Crystal; Case; Theory; Remark; Result
amorphous SiO2 with 4.1 F per nm²; "etch step (*O)SiF3 + H2O(g) → *OH + SiF3(OH)(g) (H2O breaking the last Si-O back bond; once the site has reacted with 2 HF), at the Si that starts bonded to F at 1.56, F at 1.57, F at 1.57 and O at 1.60 Å, whose 1.60 Å bond breaks, 1.45 nm² cell"; r²SCAN+rVV10; "one edge is a state of the slab's back; one patch of a glass that a learned potential made; one site of one small amorphous model; the surface is metastable, as it has a lower form"; "position of the slab's highest filled level prior to reaction, with the vacuum level set to zero -8.70 eV; pre-reaction lowest unoccupied energy level of the slab with respect to vacuum -2.14 eV; highest occupied energy level of the slab relative to vacuum after the reaction step and removal of any gaseous product -8.48 eV"
β-Si3N4(0001) with 6.0 OH and 6.0 NH per nm²; etch step (*N)2(*NH)Si(OH) + HF(g) + NH3(g) → (*N)2(*NH)SiF + H2O(g) + NH3(g) (HF replacing OH, with NH3 as the proton's relay), 1.50 nm² cell; r²SCAN+rVV10; "one edge is a state of the slab's back; the surface is metastable, as it has a lower form"; "position of the slab's highest filled level prior to reaction, with the vacuum level set to zero -6.62 eV; pre-reaction lowest unoccupied energy level of the slab with respect to vacuum -2.00 eV; highest occupied energy level of the slab relative to vacuum after the reaction step and removal of any gaseous product -6.57 eV; lowest unoccupied eigenvalue of the reacted slab, referenced to the vacuum level, with no gas-phase products present -1.98 eV"
F-terminated Si₀.₅Ge₀.₅(100)-(2×1) with one F per dimer atom; etch step (*Ge)(*Si)(*SiF)GeF + HF(g) → (*Ge)(*Si)GeF2 + *SiHF (HF breaking the Ge-Si dimer bond), at the Ge that starts bonded to F at 1.75, Si at 2.40, Si at 2.47 and Ge at 2.44 Å, whose 2.47 Å bond breaks, 1.22 nm² cell; r²SCAN+rVV10; "its k-points omit Γ, so the gap may be too wide; one random arrangement of the alloy"; "position of the slab's highest filled level prior to reaction, with the vacuum level set to zero -7.05 eV; pre-reaction lowest unoccupied energy level of the slab with respect to vacuum -5.64 eV"
bare Si(001)-2×1; reaction GeH3C4H9(g) → GeH2C4H9* + H* (dissociative adsorption) at neighbouring atoms of two dimers in one row (bare Si and bare Si), 2.36 nm² cell; r²SCAN+rVV10; its k-points omit Γ, so the gap may be too wide; "ε_HOMO of the starting slab relative to the vacuum level -5.35 eV; lowest unoccupied energy level of the starting slab with respect to vacuum -4.77 eV"